r²SCAN predicts that the undissociated screw dislocation in SiC [F-43m, no. 216] (Burgers vector 1/2⟨110⟩, line along ⟨110⟩, core structure: shuffle set, in the middle of a six-membered ring, dipole array with cores 15 Å apart) (remark: not checked against measurements) has a shortest Si-C bond (at the core) of 1.80 Å and a longest Si-C bond (at the core) of 2.13 Å.